crystal  space group  system  functional  maximum spin magnetic moment on a single atom [Bohr magnetons]
cubic LuNiSb  F-43m  constrained to the TiNiSb lattice  GGA-PBEsol  0.000